We ran r²SCAN on an In atom (bonded to 4 O; 3.34 Å from the defect) at interstitial H (charge -1; as a hydroxyl; nearest metals Zn at 2.4 Å, Zn at 2.5 Å, Zn at 2.7 Å, In at 3.2 Å and Ga at 3.3 Å) in amorphous InGaZnO4 of low density (5.53 g/cm³) (remark: not checked against measurements; a learned potential made the glass; it may ionize in a larger cell; metals trap two of the electrons, and in HSE06 such forms are almost never as stable as charge +1; includes a lasting rearrangement of the glass; without the cell's charged background, about 0.2 eV higher per unit of positive charge; with the core hole its sign may differ) and found that its initial-state In 1s core-level shift (CLS) from the mean In binding energy in the defect-free film is 0.29 eV and its In 1s BE shift (initial state only, same atom, defective minus pristine) is 0.09 eV.